Simulation summary

Q: What does TASK give for interstitial C near the nitrided SiO<sub>2</sub>/4H-SiC(11-20) interface (0.9 Å into the 4H-SiC from interface 2, bonded to 1 O at charge +2, bonded to 1 N + 3 Si at charge -2) (remark: one site in one model; the same calculation in HSE06 missed its lab check)?
A: The thermodynamic charge-state transition energy (+1/0) measured from the valence band top of 4H-SiC is 0.82 eV and the thermodynamic charge-state transition energy (0/-1) measured from the valence band top of 4H-SiC is 2.53 eV.

Task: estimate the HSE result for interstitially incorporated H close to where the Al<sub>2</sub>O<sub>3</sub> film meets the 4H-SiC(0001) substrate (5.1 Å deep on the 4H-SiC side of interface 2, C-face 4H-SiC(000-1)/Al<sub>2</sub>O<sub>3</sub>, 1 C + 1 Si bonds at q = +1, 3 Si bonds at q = -1) (remark: one site in one model; a metastable level; this method missed its lab check).
Answer: thermodynamic charge-state transition energy (+1/0) measured from the valence band top of 4H-SiC 2.30 eV, (+1/0) level below E<sub>C</sub> of 4H-SiC 0.83 eV, E<sub>t</sub> − E<sub>v</sub> (+1/0), a-Al<sub>2</sub>O<sub>3</sub> 4.86 eV, E<sub>C</sub> − E<sub>t</sub> (+1/0, a-Al<sub>2</sub>O<sub>3</sub>) 0.58 eV, thermodynamic charge-state transition energy (0/-1) measured from the valence band top of 4H-SiC 1.24 eV and (0/-1) level below E<sub>C</sub> of 4H-SiC 1.89 eV